- keithconnite (Pd20Te7), Au_Pd (site 3 of 4), site fraction 1/20: SG4 density of states within about 0.4 eV of the Fermi energy 0.452 states/eV per atom
- Ba-Pd-Ga compound BaPdGa, thin (110)-oriented layer, approximately 10 Å thick, indexed in the unit cell of the ordered structure: BEEF-vdW work function 2.63 eV
- Mn-Cu-Ga compound MnCuGa (No. 189), (10-10) surface plane, 20.1 Å slab: r²SCAN+rVV10 work function 4.49 eV
- MgMo2Si2 (magnesium molybdenum silicide) (No. 127), (100) surface plane, 13.2 Å slab: HSEsol (remark: doubtful: it includes the strain energy of another functional's geometry) surface formation energy 2.98 J/m^2
- Mo-Pd compound MoPd2 (No. 139), In_Pd, site fraction 1/18: HSE density of states within about 0.4 eV of the Fermi energy 0.568 states/eV per atom
- CrRh (P4/mmm), (110) surface, 9.2 Å film: v2-sregTM total magnetic moment per atom 1.51 μ_B/atom
- Ga2MgSiN4 (No. 121), (100) surface plane, 11.4 Å slab: GGA-PBEsol conduction band minimum below the vacuum level 5.78 eV
- La4PoTe3 (No. 221), Bi_Po, site fraction 1/4: DFT-LDA density of states within about 0.4 eV of the Fermi energy 0.569 states/eV per atom
- MnBaPF (No. 129), (100) surface plane, 3.9 Å slab: GGA-PBEsol surface formation energy 0.94 J/m^2
- ordered Sc0.625In0.375N (No. 42), In_Sc[0] (site 2 of 4), 48-atom host supercell: HSE calculated max. energy gap near E_F 2.603 eV, calculated occupied-unoccupied gap 2.603 eV
- Hf4NbC5 (hafnium niobium carbide) (No. 87), (100) surface plane, 10.8 Å slab: GGA-PBEsol work function 3.70 eV
- MnCoO4 (manganese cobalt oxide) (No. 12): r²SCAN total magnetic moment per atom 0.67 μ_B/atom
- K9Ba9Sb8Te (R3m), close pair: r²SCAN calculated max. energy gap near E_F 0.973 eV, calculated occupied-unoccupied gap 0.000 eV
- IrBaGeO6 (No. 149): GGA-PBEsol (remark: not the ground state; doubtful) bulk elastic modulus 100 GPa
- Rh-Co compound Rh2Co3 (No. 166), (10-11) surface plane, 11.2 Å slab: r²SCAN mean nearest-neighbour distance 2.469 Å, vertical distance between the film's topmost and bottommost nuclei 10.74 Å, separation of the closest pair of atoms 2.353 Å
- 6H-FeBaO3: HSE (remark: doubtful: the run may have ended in a false, metastable or unconverged electronic or spin state) density of states within about 0.4 eV of the Fermi energy 0.144 states/eV per atom, near-E_F spin polarization 99.96 %, largest local magnetic moment (spin contribution) 4.003 μB